Simulation summary

At the r2SCAN level, the (10-11) surface of HfNi6Si6 (space group P6/mmm) (7.4 Å film) shows a D(E) averaged from about 0.2 eV below to about 0.2 eV above EF of 0.617 states/eV per atom.
At the HSE06 level, Pd₃Ga (space group #194) shows a calculated energy gap of 0.00 eV.
At the HSE06 level, In-site Si (SiIn) in InAlBP₃ (space group #31) (1 in 4) shows a calculated widest gap in the density of states around EF of 0.489 eV and a calculated highest occupied to lowest unoccupied eigenvalue gap of 0.000 eV.
At the r2SCAN level, N-site O (ON) (site 3 of 4) in In₃N₂P (space group #1) (1 in 8) shows a substitutional energy of -2.39 eV.
According to vdW-DF3-opt1, a neutral N vacancy defect (VN) (site 1 of 3) in InAl₂N₃ (space group #9) (36-atom cell, from the pure elements) (remark: doubtful: it includes the strain energy of another functional's geometry) has an E_form of 3.56 eV.
At the SevenNet-0 (machine-learned potential) level, the Fe₃Pt₄Ni₂ (100) surface (space group #12) (7.8 Å film) shows a surface energy of 1.73 J/m2.
According to PBEsol, the (10-11) surface of Ag2Cr2TiSe6 (space group P-31m) (8.3 Å film) has a surface energy of 0.56 J/m2.
According to PBEsol, the Rb₃CrH₆ (110) surface (space group #225) (12.3 Å film) has a surface energy of 0.33 J/m2.